PBEsol ΔSCF on r2SCAN+rVV10 geometries run on clean Mo(110) surface, Mo atom (bonded to 5 Cl, and to 2 Mo of the surface) of intact adsorbed MoCl5, surface concentration Γ = 0.89 nm⁻² (remark: not checked against measurements; may be in another magnetic state; at best metastable, as a reacted form is lower; less sure for a transition metal in a compound) finished: core-level Mo 3d5/2 binding-energy shift (relative to Mo bonded to 6 C in gaseous hexacarbonylmolybdenum, after adding the adsorbate-free surface's work function) = -2.04 eV